Simulation summary

We ran r2SCAN+U on a randomly mixed alloy of Zn<sub>0.5</sub>Fe<sub>0.5</sub>Ta<sub>2</sub>O<sub>6</sub> (space group P4<sub>2</sub>/mnm) and found that its volume per atom is 11.6 Å³ per atom.
We ran r2SCAN with HSE06 band edges on Si substituting for Al (SiAl) in β-aluminium titanate (remark: further charges may be stable) and found that its PL band width W(300 K) for hole capture by the 0 state is 0.68 eV.